{"compound": "Ca2Ir2Si", "space_group": "C2/c", "system": "n-type carriers", "method": "HSE06+SOC", "900 K Seebeck coefficient when doped to 1e+18 carriers per cubic centimeter [μV/K]": -10, "900 K Seebeck coefficient when doped to 1e+19 carriers per cubic centimeter [μV/K]": -10, "900 K Seebeck coefficient when doped to 1e+20 carriers per cubic centimeter [μV/K]": -10, "900 K Seebeck coefficient when doped to 1e+21 carriers per cubic centimeter [μV/K]": -8}
{"compound": "Sr4Al6WO16", "space_group": "I-43m", "system": "electrons", "method": "r2SCAN+SOC", "900 K Seebeck coefficient when doped to 1e+18 carriers per cubic centimeter [μV/K]": -563, "900 K Seebeck coefficient when doped to 1e+19 carriers per cubic centimeter [μV/K]": -366, "900 K Seebeck coefficient when doped to 1e+20 carriers per cubic centimeter [μV/K]": -179, "900 K Seebeck coefficient when doped to 1e+21 carriers per cubic centimeter [μV/K]": -44}
{"compound": "SrMg5Sb4", "space_group": "P-3m1", "system": "electrons", "method": "r2SCAN+SOC", "remark": "The undoped crystal's own electrons and holes change the coefficient by 10 μV/K or more up to 10¹⁹ per cm³ at 900 K, and the second set's often at heavier doping and lower temperature too. Those values hang on the gap, and on giving electrons and holes the same relaxation time. r2SCAN usually makes a gap too narrow. HSE06 gives these bands a gap of 0.71 eV", "900 K Seebeck coefficient when doped to 1e+18 carriers per cubic centimeter [μV/K]": -311, "900 K Seebeck coefficient when doped to 1e+19 carriers per cubic centimeter [μV/K]": -418, "900 K Seebeck coefficient when doped to 1e+20 carriers per cubic centimeter [μV/K]": -235, "900 K Seebeck coefficient when doped to 1e+21 carriers per cubic centimeter [μV/K]": -67}
{"compound": "CaGaSbO5", "space_group": "C2/c", "system": "holes", "method": "r2SCAN+SOC", "900 K Seebeck coefficient when doped to 1e+18 carriers per cubic centimeter [μV/K]": 798, "900 K Seebeck coefficient when doped to 1e+19 carriers per cubic centimeter [μV/K]": 600, "900 K Seebeck coefficient when doped to 1e+20 carriers per cubic centimeter [μV/K]": 402, "900 K Seebeck coefficient when doped to 1e+21 carriers per cubic centimeter [μV/K]": 206}
{"compound": "Y3NTe3", "space_group": "P21/c", "system": "n-type carriers", "method": "r2SCAN+SOC", "900 K Seebeck coefficient when doped to 1e+18 carriers per cubic centimeter [μV/K]": -701, "900 K Seebeck coefficient when doped to 1e+19 carriers per cubic centimeter [μV/K]": -509, "900 K Seebeck coefficient when doped to 1e+20 carriers per cubic centimeter [μV/K]": -313, "900 K Seebeck coefficient when doped to 1e+21 carriers per cubic centimeter [μV/K]": -126}
{"compound": "Zn3BeO4", "space_group": "Pmn21", "system": "holes", "method": "HSE06+SOC", "900 K Seebeck coefficient when doped to 1e+18 carriers per cubic centimeter [μV/K]": 797, "900 K Seebeck coefficient when doped to 1e+19 carriers per cubic centimeter [μV/K]": 598, "900 K Seebeck coefficient when doped to 1e+20 carriers per cubic centimeter [μV/K]": 402, "900 K Seebeck coefficient when doped to 1e+21 carriers per cubic centimeter [μV/K]": 218}
{"compound": "double perovskite NaBa2IO6", "system": "n-type carriers", "method": "HSE06+SOC", "900 K Seebeck coefficient when doped to 1e+18 carriers per cubic centimeter [μV/K]": -547, "900 K Seebeck coefficient when doped to 1e+19 carriers per cubic centimeter [μV/K]": -350, "900 K Seebeck coefficient when doped to 1e+20 carriers per cubic centimeter [μV/K]": -166}
{"compound": "Ba3V2Se8", "space_group": "R-3m", "system": "electrons", "method": "r2SCAN+SOC", "remark": "The undoped crystal's own electrons and holes change the coefficient by 10 μV/K or more up to 10¹⁹ per cm³ at 900 K, and the second set's often at heavier doping and lower temperature too. Those values, of which some even have their sign reversed, hang on the gap, and on giving electrons and holes the same relaxation time. r2SCAN usually makes a gap too narrow. HSE06 gives these bands a gap of 1.50 eV", "900 K Seebeck coefficient when doped to 1e+18 carriers per cubic centimeter [μV/K]": 296, "900 K Seebeck coefficient when doped to 1e+19 carriers per cubic centimeter [μV/K]": -471, "900 K Seebeck coefficient when doped to 1e+20 carriers per cubic centimeter [μV/K]": -374, "900 K Seebeck coefficient when doped to 1e+21 carriers per cubic centimeter [μV/K]": -176}
{"compound": "In4AsP3", "space_group": "Amm2", "system": "n-type carriers", "method": "HSE06+SOC", "900 K Seebeck coefficient when doped to 1e+18 carriers per cubic centimeter [μV/K]": -315, "900 K Seebeck coefficient when doped to 1e+19 carriers per cubic centimeter [μV/K]": -144}
{"compound": "Sr2Sb", "space_group": "I4/mmm", "system": "holes", "method": "HSE06+SOC", "900 K Seebeck coefficient when doped to 1e+18 carriers per cubic centimeter [μV/K]": -22, "900 K Seebeck coefficient when doped to 1e+19 carriers per cubic centimeter [μV/K]": -21, "900 K Seebeck coefficient when doped to 1e+20 carriers per cubic centimeter [μV/K]": -12, "900 K Seebeck coefficient when doped to 1e+21 carriers per cubic centimeter [μV/K]": 34}
{"compound": "K2PdH4", "space_group": "I4/mmm", "system": "n-type carriers", "method": "r2SCAN+SOC", "900 K Seebeck coefficient when doped to 1e+18 carriers per cubic centimeter [μV/K]": -688, "900 K Seebeck coefficient when doped to 1e+19 carriers per cubic centimeter [μV/K]": -490, "900 K Seebeck coefficient when doped to 1e+20 carriers per cubic centimeter [μV/K]": -298, "900 K Seebeck coefficient when doped to 1e+21 carriers per cubic centimeter [μV/K]": -130}
{"compound": "karrooite (MgTi2O5)", "space_group": "Cmcm", "system": "holes", "method": "r2SCAN+SOC", "900 K Seebeck coefficient when doped to 1e+18 carriers per cubic centimeter [μV/K]": 869, "900 K Seebeck coefficient when doped to 1e+19 carriers per cubic centimeter [μV/K]": 671, "900 K Seebeck coefficient when doped to 1e+20 carriers per cubic centimeter [μV/K]": 473, "900 K Seebeck coefficient when doped to 1e+21 carriers per cubic centimeter [μV/K]": 276}
{"compound": "SiO2", "space_group": "C2221", "system": "holes", "method": "HSE06+SOC", "900 K Seebeck coefficient when doped to 1e+18 carriers per cubic centimeter [μV/K]": 813, "900 K Seebeck coefficient when doped to 1e+19 carriers per cubic centimeter [μV/K]": 614, "900 K Seebeck coefficient when doped to 1e+20 carriers per cubic centimeter [μV/K]": 416, "900 K Seebeck coefficient when doped to 1e+21 carriers per cubic centimeter [μV/K]": 222}
{"compound": "CaCrO4", "space_group": "Cmcm", "system": "holes", "method": "HSE06+SOC", "900 K Seebeck coefficient when doped to 1e+18 carriers per cubic centimeter [μV/K]": 804, "900 K Seebeck coefficient when doped to 1e+19 carriers per cubic centimeter [μV/K]": 605, "900 K Seebeck coefficient when doped to 1e+20 carriers per cubic centimeter [μV/K]": 407, "900 K Seebeck coefficient when doped to 1e+21 carriers per cubic centimeter [μV/K]": 211}
{"compound": "BaV2O6", "space_group": "C2/m", "system": "holes", "method": "r2SCAN+SOC", "remark": "The holes are so heavy that they may hop rather than move in bands, which the calculation assumes", "900 K Seebeck coefficient when doped to 1e+18 carriers per cubic centimeter [μV/K]": 895, "900 K Seebeck coefficient when doped to 1e+19 carriers per cubic centimeter [μV/K]": 697, "900 K Seebeck coefficient when doped to 1e+20 carriers per cubic centimeter [μV/K]": 499, "900 K Seebeck coefficient when doped to 1e+21 carriers per cubic centimeter [μV/K]": 300}
{"compound": "Ba2Zn2O2TeSe", "space_group": "P3m1", "system": "n-type carriers", "method": "HSE06+SOC", "900 K Seebeck coefficient when doped to 1e+18 carriers per cubic centimeter [μV/K]": -489, "900 K Seebeck coefficient when doped to 1e+19 carriers per cubic centimeter [μV/K]": -293, "900 K Seebeck coefficient when doped to 1e+20 carriers per cubic centimeter [μV/K]": -110}